Computed values

formula; space group; method; bulk modulus B [GPa]
In3P2Sb; Imm2; PBEsol; 57
Mn5Rh; P-62m; MACE-MPA-0 (machine-learned potential); 127
Ga6PAs5; P3m1; PBEsol; 72
RhAlCl6; C2; SevenNet-0+D3(BJ) (machine-learned potential); 17